Calculated properties

According to r2SCAN+rVV10, Cd3GeO4 [Cm] has a mean distance between the cadmium site and the 4 closest atoms of 2.305 Å.
According to PBE, Cd2SO4 [P2/c] has a mean distance between the cadmium site and the 4 closest atoms of 2.450 Å.